Within SevenNet-0 (machine-learned potential), a P_N center in monoclinic As4 Ga3 In3 N2 (No. 8) (1 in every 6 substituted) is found to have a substitution energy of -0.84 eV.
An Au_Zn center in trigonal Hg2 Mg1 Te4 Zn1 (No. 156) (1 in every 4 substituted) was studied in PET-OMAD-S (machine-learned potential), where its substitution energy equals 1.06 eV.
A Sc_Lu center in tetragonal Lu1 Pt2 Si2 (No. 129) (1 in every 8 substituted) was studied in DFT (r2SCAN), where its substitution energy equals 0.33 eV.
Within DFT (r2SCAN), As substituting for Ge in Sc5Ge2Te2 (Cmce) (1 in 8) is found to have a substitution energy of -0.73 eV.
A Ge_Cu center in CuAu-type CuInS2 (1 in every 8 substituted) was studied in hybrid DFT (HSE06) (remark: doubtful: it includes the strain energy of another functional's geometry), where its substitution energy equals 3.05 eV.
Within GAM, an Ir_As center in orthorhombic As1 Cu3 S4 (No. 31) (1 in every 4 substituted) (remark: doubtful: it includes the strain energy of another functional's geometry) is found to have a substitution energy of 0.57 eV.
Within DFT (r2SCAN), a Sb_Se center in tetragonal Ir2 Se4 Zn1 (No. 141) (1 in every 16 substituted) is found to have a substitution energy of 1.21 eV.
Cu substituting for Ge (site 2 of 3) in La2Pd3ZnGe4 (C222) (1 in 12) was studied in DFT (PBEsol), where its substitution energy equals 1.01 eV.
Within DFT (LDA), B-site Zn (next to 1 C) in B<sub>6</sub>C (R-3m) (1 in every 48 substituted) (remark: doubtful: it includes the strain energy of another functional's geometry) is found to have a substitution energy of 3.61 eV.
Within MACE-MPA-0 (machine-learned potential), a Ni_Cu center in tetragonal Ag3 Cu2 (No. 139) (1 in every 10 substituted) is found to have a substitution energy of 0.18 eV.
Within DFT (PBEsol), Ru substituting for Hf in HfWSi (Pnma) (1 in 8) is found to have a substitution energy of 2.24 eV.
A Cr_In center in fluorite-type PtIn2 (1 in every 16 substituted) was studied in BLYP (remark: doubtful: it includes the strain energy of another functional's geometry), where its substitution energy equals 2.15 eV.
Zr substituting for Ta in TaP (I41md) (1 in 18) was studied in SOGGA, where its substitution energy equals -0.42 eV.
Within SCAN, a Si_Pb center in β-PbO2 (No. 136) (1 in every 8 substituted) (remark: doubtful: it includes the strain energy of another functional's geometry) is found to have a substitution energy of -4.14 eV.
A Pb_In center (site 3 of 3) in tetragonal Ga1 In6 N8 Y1 (No. 111) (1 in every 12 substituted) was studied in mBEEF (remark: doubtful: it includes the strain energy of another functional's geometry), where its substitution energy equals 1.77 eV.
A Pt_Ru center in orthorhombic B2 Ru1 (No. 59) (1 in every 8 substituted) was studied in DFT (r2SCAN), where its substitution energy equals 1.93 eV.
Within hybrid DFT (HSE06), a Mn_Mo center in orthorhombic ordered V3W0.5Mo0.5 (No. 38) (1 in every 4 substituted) is found to have a substitution energy of 1.46 eV.
A Sn_As center (site 2 of 2) in trigonal As5 Ga6 P1 (No. 157) (1 in every 15 substituted) was studied in DFT (r2SCAN) (remark: doubtful), where its substitution energy equals 1.88 eV.
Within mBEEF, In substituting for Ga in VRh3Ga2 (P4/mmm) (1 in 8) (remark: doubtful: it includes the strain energy of another functional's geometry) is found to have a substitution energy of 1.19 eV.
Within SevenNet-l3i5 (machine-learned potential), a Bi_La center in monoclinic La1 O4 Sb1 (No. 15) (1 in every 8 substituted) is found to have a substitution energy of 6.02 eV.
A Sb_Sn center in hexagonal Ba2 Ga5 Sn1 Sr3 (No. 187) (1 in every 4 substituted) was studied in MACE-MPA-0 (machine-learned potential), where its substitution energy equals -0.63 eV.
A Sb_Sn center in cubic Rh7 Sn1 (No. 225) (1 in every 4 substituted) was studied in DFT (r2SCAN), where its substitution energy equals 0.13 eV.
A Ti_Zr center (7-fold site) in hexagonal Ge4 Zr5 (No. 193) (1 in every 20 substituted) was studied in PET-OMat-S (machine-learned potential), where its substitution energy equals 0.52 eV.
Within DFT (PBEsol), a Pd_Au center in tetragonal Ag3 Au1 Ba2 Sn4 (No. 115) (1 in every 4 substituted) (remark: doubtful) is found to have a substitution energy of -0.25 eV.
Within hybrid DFT (HSE06), a Na_Li center (9-fold site) in monoclinic Li1 P1 (No. 14) (1 in every 32 substituted) is found to have a substitution energy of 0.61 eV.
Mn substituting for Cu in YCuW2O8 (P2/c) (1 in 4) was studied in r2SCAN+rVV10, where its substitution energy equals -1.65 eV.
A Sb_Se center (site 2 of 2) in monoclinic Cd2 Mg2 Se3 Te1 (No. 5) (1 in every 12 substituted) was studied in SevenNet-l3i5 (machine-learned potential), where its substitution energy equals 1.85 eV.
Within DFT (LDA), a P_N center (site 3 of 3) in trigonal Al1 In2 N6 Sc3 (No. 164) (1 in every 18 substituted) (remark: doubtful: it includes the strain energy of another functional's geometry) is found to have a substitution energy of 3.47 eV.
An Au_Ni center in hexagonal Co2 Ge2 Ni1 (No. 187) (1 in every 6 substituted) was studied in DFT (r2SCAN) (remark: not the ground state), where its substitution energy equals 2.20 eV.
Within hybrid DFT (HSE06), a Na_Li center in rhombohedral Bi1 Br6 Cs1 Li2 (No. 148) (1 in every 6 substituted) (remark: doubtful: it includes the strain energy of another functional's geometry) is found to have a substitution energy of -0.06 eV.
Within vdW-DF-C09, a Ga_Ge center (site 1 of 3) in monoclinic Ge3 S2 Se3 Sn2 (No. 8) (1 in every 9 substituted) (remark: doubtful: it includes the strain energy of another functional's geometry) is found to have a substitution energy of -0.05 eV.
Within DFT (r2SCAN), a Sc_Zr center (site 2 of 2) in monoclinic O8 Sr2 Zr3 (No. 12) (1 in every 6 substituted) is found to have a substitution energy of 2.90 eV.